Q: What does PET-OMat-S (machine-learned potential) give for Cd$_{4}$S$_{3}$Te in Pm?
A: The average volume per atom is 28.5 Å³ per atom.

Task: estimate the r²SCAN+rVV10 result for CdSeO$_{4}$ in Cmcm.
Answer: enthalpy of formation -1.03 eV/atom
Measurements on CdSeO4 (phase not stated) find a formation enthalpy of -151.3 kcal/mol (298 K).

Q: What does SevenNet-0 (machine-learned potential) give for Li2CaPH in Cmcm (remark: without LO-TO splitting)?
A: The highest optical phonon frequency at Γ is 1051 cm⁻¹.

Q: What does DFT-PBEsol give for Y6In3O2 in I4/mmm?
A: The B$_{0}$ is 72 GPa.

Q: What does DFT (LDA) give for WTa$_{3}$Se$_{8}$ in P$\bar{6}$m2 (remark: doubtful: it includes the strain energy of another functional's geometry)?
A: The enthalpy of formation is -0.76 eV/atom.

Task: estimate the DFT-PBEsol result for Li2TlNbO4 in I-42m (remark: without LO-TO splitting).
Answer: highest optical phonon frequency at Γ 791 cm⁻¹

Task: estimate the HSE12s result for LiLa$_{2}$AgO$_{2}$S$_{2}$ in P$\bar{4}$m2.
Answer: average volume per atom 18.2 Å³ per atom

Task: estimate the DFT-HSE06 result for lapieite (CuNiSbS$_{3}$) (under biaxial strain of -1% in the (001) plane).
Answer: computed minimum direct band gap 1.382 eV

Q: What does DFT-HSE06 give for Rb$_{2}$MnCl$_{6}$ in Fm$\bar{3}$m (noncollinear tetrahedral spin configuration)?
A: The computed band gap E$_{g}$ is 2.29 eV.

Task: estimate the TASK result for SrGeF in R$\bar{3}$m.
Answer: harmonic average of the effective mass of holes over crystal directions 1.385 m0

Q: What does DFT-HSE06 give for Y3AsS in P21/m?
A: The computed band gap E$_{g}$ is 0.00 eV.

Task: estimate the vdW-DF-C09 result for La$_{3}$CuN$_{3}$ in P4/mmm.
Answer: enthalpy of formation -1.45 eV/atom

Q: What does revPBE0 give for InGa$_{4}$P$_{5}$ in Cm (lattice parameters set to InGa$_{4}$As$_{5}$ values)?
A: The computed band gap E$_{g}$ is 2.04 eV.

Q: What does PBEsol+DMFT give for TiPt$_{2}$Al$_{4}$ in R$\bar{3}$m (under biaxial strain of +0.75% in the (11$\bar{2}$0) plane)?
A: The largest lasting magnetic moment of any d shell in the paramagnetic regime is 0.602 μB, the largest instantaneous d-electron local moment is 1.746 μB and the quasiparticle mass enhancement is 1.371.

Q: What does DFT-r2SCAN give for Ta$_{2}$CrSi$_{2}$C$_{5}$ in P3m1?
A: The computed band gap E$_{g}$ is 0.00 eV.

Task: estimate the PET-OMat-S (machine-learned potential) result for Co$_{3}$Ni$_{4}$Pd in P2/m.
Answer: B$_{0}$ 183 GPa

Q: What does DFT-PBEsol give for WCrSi$_{4}$C$_{6}$ in P3m1?
A: The average volume per atom is 10.9 Å³ per atom.

Task: estimate the PET-OMAD-S (machine-learned potential) result for Pb2MgSnS4 in R-3m.
Answer: C$_{44}$ 47.21 GPa, ν$_{VRH}$ 0.276, polycrystalline longitudinal sound velocity 4.033 km/s, S-wave velocity of the polycrystalline material 2.244 km/s and Θ$_{D}$ (elastic) 261.4 K

Q: What does PBEsol+U give for MnH12TeO9 in R3 (P = 3 GPa)?
A: The maximum local spin moment is 4.674 μB.

Q: What does DFT-r2SCAN give for Cu2MnGa in Fm-3m?
A: The mean density of states in a window of roughly ±0.2 eV centred on E$_{F}$ is 0.303 states/eV per atom, the average electron speed at the Fermi level is 8.406 10⁵ m/s, the spin polarization near the Fermi level is -10.30 %, the G$_{VRH}$ is 38.45 GPa, the Young's modulus E in the Hill approximation is 104.8 GPa and the C$_{11}$ is 136.6 GPa.

Q: What does PET-OMAD-S (machine-learned potential) give for WAs in Cmcm (+1.5% biaxial strain in the (001) plane)?
A: The strain energy per atom is 6.180 meV per atom and the direction-averaged in-plane stress σ$_{ip}$ (positive for tension) is 3.839 GPa.

Q: What does DFT (LDA) give for MgHgZn$_{2}$Te$_{4}$ in Amm2 (ε$_{biax}$ = +2% in the (010) plane, all other strains zero)?
A: The computed band gap E$_{g}$ is 0.23 eV.

Q: What does DFT-r2SCAN give for Mn$_{2}$IrCo$_{2}$PtAl$_{2}$ in Imma (remark: doubtful: it includes the strain energy of another functional's geometry)?
A: The enthalpy of formation is -0.64 eV/atom.

Task: estimate the DFT (LDA) result for Co$_{2}$NiPd in P4/nmm (lattice parameters set to Co$_{2}$PtPd values) (remark: doubtful).
Answer: magnetocrystalline anisotropy energy (positive for an easy axis) -0.049 meV per atom and magnetocrystalline anisotropy energy density (positive for an easy axis) -0.634 MJ/m³

Q: What does DFT-r2SCAN give for Fe$_{4}$CoPd$_{2}$Ni in I4/mmm (remark: without LO-TO splitting)?
A: The highest optical phonon frequency at Γ is 300 cm⁻¹.

Q: What does PET-OMAD-S (machine-learned potential) give for Pt$_{4}$Cu$_{3}$Al in I4/mmm?
A: The C$_{44}$ is 96.63 GPa, the ν$_{VRH}$ is 0.342, the polycrystalline longitudinal sound velocity is 4.351 km/s, the S-wave velocity of the polycrystalline material is 2.133 km/s and the Θ$_{D}$ (elastic) is 300.3 K.

Task: estimate the r²SCAN+D3(BJ) result for C$_{9}$H$_{7}$N$_{3}$ in P$\bar{1}$ (remark: doubtful).
Answer: harmonic average of the effective mass of holes over crystal directions 4.493 m0

Q: What does DFT-PBEsol give for Li$_{2}$CaGeSe$_{4}$ in I$\bar{4}$2m?
A: The conduction-band effective mass is 0.36 m0.

Task: estimate the r²SCANh result for Mg$_{3}$ZnSTe$_{3}$ in R3m.
Answer: computed minimum direct band gap 2.492 eV and median optical transition energy E$_{med}$ 6.143 eV

Task: estimate the optB88-vdW result for FeGa$_{2}$ in P4/mmm (remark: not the ground state; doubtful).
Answer: average volume per atom 15.4 Å³ per atom

Q: What does DFT-r2SCAN give for Sr2Si3 in Cmcm (+2.4% biaxial strain in the (001) plane, other dimensions held)?
A: The mean density of states in a window of roughly ±0.2 eV centred on E$_{F}$ is 0.445 states/eV per atom, the strain energy per atom is 10.29 meV per atom and the direction-averaged in-plane stress σ$_{ip}$ (positive for tension) is 2.667 GPa.

Q: What does DFT-HSE06 give for BaCoSeSO$_{8}$ in Cm (↑↑↓ spin order) (remark: doubtful)?
A: The relative energy vs. the run started with all spins parallel is 5.408 meV per Co atom.